{"formula": "SnGe2N4", "sg": "P21/m, No. 11", "xc": "DFT (PBE)", "conduction-band effective mass [m_e]": 0.19}